Computed values

[DFT (r2SCAN)] cobalt nickel cadmium nitride Co3Ni3Cd2N2 (space group Pmmm), +4.5% [100] uniaxial strain: magnetization M = 0.5 μB/atom
[DFT (PBE)] LaNiCd intermetallic (space group Pnma): lattice constant a = 7.729 Å, b lattice parameter = 4.088 Å, cell parameter along the c axis = 16.93 Å